DFT results

LAK run on NaSbO2 (#15), neutral Va(O) defect, 32-atom cell finished: computed largest spacing between adjacent energy levels near the Fermi level = 1.188 eV, computed HOMO-LUMO gap = 1.188 eV